First-principles data

- La-Ag-Al compound LaAg$_3$Al$_2$ [P6/mmm], In-for-Al substitution (In$_{Al}$), 1 in 12: r2SCAN meta-GGA a 5.754 Å, lattice parameter c 4.283 Å, doped-site bond distance d$_{avg}$, averaged over the 6 nearest neighbours 2.798 Å, relative change in mean atomic volume 1.120 %
- YScRuAg [P4mm], (110) surface, 4.7 Å film: r2SCAN+rVV10 work function 3.49 eV
- Sr-Cu-Sn compound SrCu$_2$Sn [R$\bar{3}$m]: r2SCAN meta-GGA cell volume per atom 22.8 A^3/atom
- In3GaB4As6Sb2 [P1]: r2SCAN meta-GGA mean bond length at the Ga site for 4-fold coordination 2.526 Å
- cesium thallium vanadium selenide Cs$_2$TlVSe$_4$ [I$\bar{4}$2m], (100)-oriented surface, 4.2 Å film: HISS electron affinity 2.91 eV
- Cr-Ru-Al compound CrRu$_5$Al$_4$ [P4/mmm], (110)-oriented surface, 6.3 Å film: PBEsol+DMFT largest long-lived d-shell local moment in the paramagnetic state 2.767 μ_B, largest unscreened (instantaneous) d-shell local moment 3.237 μ_B
- Ta3CrAl2C2 [P3m1], neutral Cr vacancy, 32-atom cell: BEEF-vdW DOS within ~0.4 eV of E$_F$ 0.396 states/eV per atom
- gold indium bismuth antimonide Au$_3$In$_3$BiSb$_2$ [P3m1], (11$\bar{2}$0)-oriented surface, 6.9 Å film: GGA-PBEsol (remark: doubtful) DOS within ~0.2 eV of E$_F$ 0.255 states/eV per atom
- sanguite (potassium trichloridocuprate(II)), (010)-oriented surface, 13.7 Å film: PBEsol+D3(BJ) (remark: not the ground state; doubtful) surface energy 0.50 J/m2
- bismuth selenide Bi$_3$Se$_4$ [R$\bar{3}$m], Mg-for-Bi substitution (Mg$_{Bi}$) (site 1 of 2), 1 in 12: r2SCAN+D3(BJ) substitution energy E$_{sub}$ -2.45 eV
- Zn$_2$MnPN$_4$ [Fmm2]: r2SCAN meta-GGA largest atomic spin magnetic moment 3.469 μ_B
- Ca-Mg-In compound CaMgIn [P$\bar{6}$2m]: GGA-PBEsol (remark: doubtful) DOS within ~0.2 eV of E$_F$ 0.559 states/eV per atom